Calculated properties

amorphous In-Ga-Zn-O (In:Ga:Zn = 2:1:1), O atom (bonded to 3 In and 1 Zn; 3.79 Å from the defect) at interstitial H (charge +1; as a hydroxyl; nearest metals In at 2.6 Å, In at 2.8 Å, In at 2.8 Å, In at 3.0 Å and Ga at 3.1 Å) by r2SCAN (remark: not checked against measurements; a learned potential made the glass; without the cell's charged background, about 0.2 eV higher per unit of positive charge; with the core hole its sign may differ) -> O 1s binding energy shift without final-state effects, relative to the O average in the defect-free film 0.67 eV, initial-state O 1s core-level binding energy shift relative to the same atom in the defect-free structure 0.15 eV
amorphous In-Ga-Zn-O (In:Ga:Zn = 1:4:1), In atom (neighbours O at 2.15, 2.17, 2.18, 2.19 and 2.20 Å; nearest metal Ga at 3.06 Å; 4.1 Å from the defect) at an O vacancy (charge +1; the missing O was bonded to 1 In and 2 Ga; nearest metals In at 1.6 Å, Ga at 2.6 Å, Ga at 3.1 Å, Zn at 3.3 Å and Ga at 3.4 Å) by LAK on r²SCAN geometries (remark: a learned potential made the glass; this form is never the stable one in HSE06) -> l = 0 component of the spin population in the atom's PAW augmentation sphere 0.004 electrons, on-site p spin magnetisation within the PAW radius -0.001 electrons, d component of the site-projected spin magnetisation (PAW sphere) 0.001 electrons
gaseous CFBrI⁻, singlet, anion of: bromofluoroiodomethyl radical by ωB97X-D3(BJ) -> ZPE correction 0.156 eV
gas-phase dissociative electron attachment e⁻ + Ga(EtCp)Me2 → GaMe2 + EtCp⁻ by PBE0-D3(BJ)//ωB97X-D3(BJ) (remark: not checked against measurements) -> thermodynamic threshold (T = 0 K) 1.24 eV
gaseous AsHCl2⁺, doublet, cation of: dichloroarsine by ωB97X-D3(BJ) -> net Hirshfeld charge on the As atom 0.60 e, net Hirshfeld charge on the H atom 0.11 e, partial charge per Cl atom (Hirshfeld) 0.14 e, unpaired spin population on arsenic from Hirshfeld analysis 0.56, unpaired spin population on hydrogen from Hirshfeld analysis 0.09, integrated spin density on each Cl atom (Hirshfeld partitioning) 0.17
organosilicate glass (SiCOH) with one methyl group to each Si (modelled as Si22C22O33H66), one NH3 molecule, at one cell's bottleneck, centred 2.1 Å from the nearest atom of the undisturbed glass, closest contact H to H 2.14 Å by r²SCAN on r²SCAN+rVV10 geometries (remark: not checked against measurements; the glass is a bond-switching model; the gas only turns or shifts at the saddle; one of the path's saddles is unconfirmed, so the barrier may be too low; a lower path may be missing) -> permeation energy barrier ΔE_perm (top of the easiest pathway through the glass, with the free gas as zero) 0.16 eV, ETS − E_min for diffusion (TS: highest point of the easiest path through the glass, min: lowest-energy site) 0.38 eV
indium zinc oxide (amorphous, 1 In per 3 Zn), O atom (bonded to 3 In and 1 Zn; 3.97 Å from the defect) at interstitial H (charge -1; as H on metal; nearest metals Zn at 1.6 Å, Zn at 1.7 Å, In at 2.7 Å, Zn at 2.7 Å and In at 2.8 Å) by HSE06 on r²SCAN geometries (remark: such values missed their lab check; a learned potential made the glass; usually not the lowest form at this charge) -> ¹⁷O NMR quadrupolar coupling parameter C_Q 3.98 MHz
gas-phase reaction MoF2Cl3 → MoF2Cl2 + Cl by r²SCAN-D4//PBE0-D3(BJ) -> bond dissociation enthalpy (BDE) at 298 K 255.8 kJ/mol
Al(C2H5)3 on Al-terminated RuAl(100) by RPBE//rev-vdW-DF2 (remark: the same calculation in rev-vdW-DF2 missed its lab check) -> adsorption energy ΔE_ads (exothermic negative) -0.30 eV, formation energy relative to Al(s), CH4(g) and H2(g) 4.66 eV
amorphous GaF3, reaction Ga* + F* + Hacac(g) → Ga(acac)* + HF(g) at a top Ga atom (originally bonded to 5 F), 1.39 nm² cell by HSE06-D3(BJ)//r²SCAN+rVV10 (remark: not checked against measurements; one site of one small amorphous model) -> reaction energy of ligand uptake -0.95 eV
gaseous InMe3(NH3), name: amminetrimethylindium by binary-encounter-Bethe (BEB) theory on Hartree-Fock orbitals with an ωB97M-V threshold (remark: not checked against measurements) -> maximum total ionisation cross section by electron impact 17.0 Å², electron kinetic energy at the ionisation cross-section peak (E_peak) 73 eV
GaN, W_Ga center, q = +3 by r2SCAN -> W–N distance to the 4 nearest N neighbors 1.88 Å, harmonic tungsten–nitrogen stretch constant for the 4 closest nitrogen atoms 23.2 eV/Å²
reaction Co(iPr-dad)2* → Co(CH3CH(CH3)NCHCNCH(CH3)CH3)(iPr-dad)* + H* on Co/Si-terminated CoSi(100), iPr-dad: 1,4-diisopropyl-1,4-diazabutadiene by optB88-vdW//rev-vdW-DF2 (remark: the same calculation in rev-vdW-DF2 missed its lab check) -> transition-state energy relative to the gas-phase reactant -1.44 eV
the aqueous cleavage of the Ge-O bond of GeCl2(OH)-OGeH3 (a cluster model of GeO2) by H2O2 (keeping its O-O bond), 3 further explicit waters, etchant at 1 mol/L, associative path by r²SCAN-D4/SMD//B3LYP-D4 (remark: this method missed its lab check; in ωB97M-V/SMD it lies below a neighboring minimum, so is no barrier from that side) -> Gibbs energy of activation for TS1 measured from the separated reactants (Ge-O formation and H transfer, 25 °C) 20.0 kJ/mol, relative Gibbs energy of TS2 (hydrogen transfer, 25 °C, separated reactants as zero) 21.1 kJ/mol
pristine (111) facet of Ir, ordered monolayer of the thiol C18H38S (R-SH → RS* + ½ H2, R = octadecyl) by r²SCAN+rVV10 on rev-vdW-DF2 geometries (remark: this kind of calculation missed its lab check) -> surface density that minimises the energy per adsorbed molecule (3.93, 4.49 and 5.24 compared) 3.93 molecules/nm²
bare Si(100), with buckled dimers (p(2×2)) versus methylated amorphous SiO2 (a model of SiOCH), with 2.8 Si-CH3 and 1.4 OH per nm², initial uptake of AsH3 with no inhibitor, p_precursor = 10 Pa by transition-state theory on r²SCAN+rVV10 (no better than guessing on published processes) (remark: this method missed its lab check on sticking probabilities; first steps on ideal surfaces, not a film's selectivity; one patch of a glass that a learned potential made; the slab may have a lower form; this approach missed its lab check on selectivity) -> Δlog₁₀(uptake rate) at 400 °C (bare Si minus SiOCH) 20.3, Δlog₁₀(uptake rate) at 500 °C (bare Si minus SiOCH) 17.2